r2SCAN+rVV10 on rescaled PBEsol geometries predicts that the step edge parallel to [010] between (100) terraces of Rh [No. 225] (unreconstructed, monatomic height) (remark: this method missed its lab check; run without spin, though a magnetic state lies lower) has a step energy ratio β/β_[011] (per unit length) of 1.43 and an isolated-ledge energy per unit length extrapolated from vicinal surfaces with 5.7–13.2 Å wide terraces of 117.2 meV/Å.

DFT (PBEsol) gives the close-packed B-type step (triangular microfacet) on the (111) surface of Al₃Sc (L12 structure, unreconstructed, one layer high) (remark: the same calculation in r2SCAN+rVV10 missed its lab check) a ratio of step energies (this one's per length to that of the A step (close-packed, with a square microfacet)) of 1.24.